Calculated properties

At the DD-RSH-CAM level, Mn incorporated on the Ti sublattice in tetragonal perovskite barium metatitanate (remark: the perfect host is probably unstable at 0 K) shows a distance from the Mn atom to its nearest neighbour, O (charge -2) of 2.14 Å, a displacement of the Mn atom from the lattice site (charge -2) of 0.06 Å, a distance from the Mn atom to its nearest neighbour, O (charge -3) of 2.15 Å and a displacement of the Mn atom from the lattice site (charge -3) of 0.06 Å.